Within HSE06 hybrid DFT, Ta7Pt [I4/mmm] (uniaxial strain ε = -0.5% along [100]) is found to have a min. optical phonon freq. at Γ (imag. as negative) of 98.23 cm-1.
CsCo2P2 [I4/mmm] (uniaxial strain ε = -0.8% along [001]) was studied in r2SCAN meta-GGA, where its min. optical phonon freq. at Γ (imag. as negative) equals 75.00 cm-1.